Simulation summary

With RPBE ΔSCF on r2SCAN+rVV10 geometries, we obtain for a surface Rh atom (bonded to 9 Rh, and to O of the adsorbate; 0.1 Å above the adsorbate-free surface's top heavy atom) beside intact adsorbed acetic acid on adsorbate-free Rh(111) (θ = 1.01 nm⁻²) a Rh 3d5/2 core-electron binding energy (CEBE) from EF on a scale anchored to one measured line of 307.06 eV and a ΔEB(Rh 3d5/2) relative to the substrate line of -0.16 eV.